Calculations on the H⁻ + RuCl₂⁺ ion-pair channel of gas-phase RuHCl₂ under electron impact with CCSD(T)//ωB97X-D3(BJ) (remark: not checked against measurements) yield a thermochemical onset at 0 K of 11.35 eV.

With ωB97M-V//ωB97X-D3(BJ), we obtain for the gas-phase ion-pair formation e⁻ + SiMe2(NHtBu) → SiMe2⁻ + NHtBu⁺ (rearranged) + e⁻ (remark: not checked against measurements) a thermochemical onset at 0 K of 7.65 eV.